First-principles data

[ωB97X-D3(BJ)] gaseous Al(NEt2)2, name: bis(diethylamido)aluminium: Al-N distance (center to ligand) = 1.797 Å, N-Al-N angle = 119 degrees
[ωB97X-D3(BJ)] product complex of the gas-phase ligand exchange Cu(iPr-amd) + AlH3 → CuH + AlH2(iPr-amd), singlet; iPr-amd: N,N'-diisopropylacetamidinate: Al-N distance (bond that the reaction forms) = 1.90 Å, Al-N Mayer bond order (bond that the reaction forms) = 1.42
[B3LYP-D4/C-PCM] second transition state in the aqueous cleavage of the Al-N bond of [Al(OH)3-NH2]⁻ (a cluster model of AlN in an alkali) by H2O2 (keeping its O-O bond), 3 further explicit waters, etchant at 1 mol/L, a path on which the metal first binds the new group; at this point: Al-N breaks: Al-N distance (bond to the leaving group) = 3.088 Å, magnitude of the imaginary frequency = 124 cm-1
[ωB97X-D3(BJ)] reactant complex of the gas-phase ligand exchange Nb((CH3)3CN)(N(CH3)2)3 + AlH3 → NbH((CH3)3CN)(N(CH3)2)2 + AlH2(N(CH3)2), in the singlet electronic state: Al-N distance (bond that the reaction forms) = 3.71 Å, Al-N Mayer bond order (bond that the reaction forms) = 0.00
[PBE0-D3(BJ)] gaseous Al(N(CH3)2)2(hfac), hfac: hexafluoroacetylacetonate: Al-N distance (centre to ligand) = 1.776 Å, Al-O distance (centre to ligand) = 1.856 Å, intrinsic atomic orbital charge on the central Al = 1.28 e, Bader charge on the central Al = 2.51 e
[ωB97X-D3(BJ)] intermediate of the gas-phase ligand exchange Nb(N(CH3)2)5 + AlH3 → NbH(N(CH3)2)4 + AlH2(N(CH3)2), S = 0, new bonds formed and old bonds not yet broken: Al-N distance (bond that the reaction forms) = 1.92 Å, Al-N Mayer bond order (bond that the reaction forms) = 0.67
[ωB97X-D3(BJ)] gas-phase reaction Al(CH3)3 + Si(NH2)(OSiH3)3 → Al(CH3)2(NH2) + Si(CH3)(OSiH3)3, second reactant: a molecular model of an amino group on oxide; surface modeled: silicon oxynitride: Al-N distance (new bond in the first product) = 1.78 Å, Al-N Mayer bond order (new bond in the first product) = 1.20, Hirshfeld charge on the Al in the first product = 0.58 e, Si-C distance (new bond in the second product) = 1.84 Å, Si-C Mayer bond order (new bond in the second product) = 1.22, Hirshfeld charge on the Si at the reaction site in the second product = 0.57 e
[PBE0-D3(BJ)] gaseous Al(N(CH3)2)3: Al-N distance (centre to ligand) = 1.778 Å, intrinsic atomic orbital charge on the central Al = 1.19 e, Bader charge on the central Al = 2.43 e